Computed values

- thermal ALD of NiAl on Al-terminated NiAl(100) from NiCl2, then Al(C2H5)3, doses: 10 Pa for 2 s then 100 Pa for 10 s, with 5 s purges: a mean-field microkinetic model on RPBE//rev-vdW-DF2 (worse than guessing on published processes) (remark: this model missed its lab check; depends on steps whose barriers are unknown; growth may be false or begin too cold, as the functionals may put it too far downhill; growth from the precursor alone may be false; growth, with solid C favoured; the amount may depend on the film's assumed reach; the co-reactant alone keeps depositing its own metal) net Al gain per ALD cycle at a substrate temperature of 300 °C 19 atoms/nm², net Ni gain per ALD cycle at a substrate temperature of 300 °C 16 atoms/nm²
- thermal ALD of CuAl2 on Al-terminated θ-CuAl2(001) from [CuCl]3, then Al(CH3CH(CH2)CH3)3, doses: 10 Pa for 2 s then 100 Pa for 10 s, with 5 s purges: a mean-field microkinetic model on r²SCAN+rVV10//rev-vdW-DF2 (worse than guessing on published processes) (remark: this model missed its lab check; growth may be false or begin too cold, as the functionals may put it too far downhill; growth from the precursor alone may be false; saturation is unsure, as dense layers rebuild the surface; unlimited, CVD-like growth from an endless supply of gas, off the film's composition, with solid C favoured; the amount may depend on the film's assumed reach; the co-reactant alone keeps depositing its own metal; not yet steady) net Al gain per ALD cycle at a substrate temperature of 200 °C 88000 atoms/nm²
- thermal ALD of CuAl on Al/Cu-terminated η2-CuAl(001) (axes b < c < a) from Cu(P(CH3)3)(acac), then AlH(CH3)2, doses: 10 Pa for 2 s then 100 Pa for 10 s, with 5 s purges, acac: acetylacetonate: a mean-field microkinetic model on optB88-vdW//rev-vdW-DF2 (worse than guessing on published processes) (remark: this model missed its lab check; growth from the precursor alone may be false; the model has no sink for the precursor's carbon, so any that stays limits growth; saturation is unsure, as dense layers rebuild the surface; the cycles deposit an excess of the co-reactant's metal, off the film's composition, with solid Al2O3 favoured; the co-reactant alone keeps depositing its own metal) net Al gain per ALD cycle at a substrate temperature of 200 °C 240 atoms/nm², net Cu gain per ALD cycle at a substrate temperature of 200 °C 2.9 atoms/nm², net Al gain per ALD cycle at a substrate temperature of 300 °C 15000 atoms/nm², net Cu gain per ALD cycle at a substrate temperature of 300 °C 2.2 atoms/nm²
- thermal ALD of CoAl on Al/Co-terminated CoAl(110) from Co(tmeda)Cl2, then Al(CH3)3, then H2, doses: 10 Pa for 2 s then 100 Pa for 10 s then 100 Pa for 10 s, with 5 s purges, tmeda: tetramethylethylenediamine: a mean-field microkinetic model on rev-vdW-DF2 (worse than guessing on published processes) (remark: this model missed its lab check; the model has no sink for the precursor's carbon, so any that stays limits growth; self-limited growth, with solid AlN favoured) net Al gain per ALD cycle at a substrate temperature of 200 °C 0.27 atoms/nm², net Co gain per ALD cycle at a substrate temperature of 200 °C 0.27 atoms/nm²
- thermal ALD of Ni2Al3 on Al-terminated Ni2Al3(10-11) from NiCp(NO), then Al(CH3)2Cl, then H2, doses: 10 Pa for 2 s then 100 Pa for 10 s then 100 Pa for 10 s, with 5 s purges: a mean-field microkinetic model on r²SCAN+rVV10//rev-vdW-DF2 (worse than guessing on published processes) (remark: this model missed its lab check; growth from the precursor alone may be false; the model has no sink for the precursor's carbon, so any that stays limits growth; saturation is unsure, as dense layers rebuild the surface; the cycles deposit an excess of the co-reactant's metal, with solid AlN favoured; the co-reactant alone keeps depositing its own metal) net Al gain per ALD cycle at a substrate temperature of 400 °C 9.6 atoms/nm², net Ni gain per ALD cycle at a substrate temperature of 400 °C 0.00 atoms/nm²